Calculated properties

DFT-HSE06 run on Ba2S (P4/nmm), neutral Ba(i) defect, calculated in a cell of 24 atoms finished: N(E) within ~0.4 eV of EF = 0.602 states/eV per atom
DFT-PBEsol run on ordered Ga0.5Al0.5P (R-3m), (11-20) face, film 5.8 angstroms in thickness finished: E_surf = 1.04 J/m^2